Calculated properties

| Compound | Case | Theory | Remark | C_Q (e²qQ/h) of ¹¹⁵In [MHz] | Electric field gradient asymmetry parameter |
|---|---|---|---|---|---|
| amorphous-phase InGaZnO<sub>4</sub> | In atom (bonded to 6 O; 3.64 Å from the defect) at an O vacancy holding one H (charge -1; as H on metal; the missing O was bonded to 2 In and 1 Zn; nearest metals In at 1.9 Å, Zn at 2.2 Å, In at 2.2 Å, Ga at 3.3 Å and Ga at 3.6 Å) | r2SCAN meta-GGA | such values missed their lab check, which had only other elements; a learned potential made the glass; it may ionize in a larger cell; metals trap two of the electrons, and in HSE06 such forms are almost never as stable as charge +1; includes a lasting rearrangement of the glass | -201 | 0.86 |